With ωB97M-V//r2SCAN+rVV10, we obtain for Ru(EtCp)2 adsorbed on Si0.5Ge0.5(100), with OH on each dimer's Si and H on its Ge, on alternate sides of the row (coverage 0.82 per nm², intact) (remark: not checked against measurements; one random arrangement of the alloy) an adsorption energy (negative if bound) of -1.02 eV.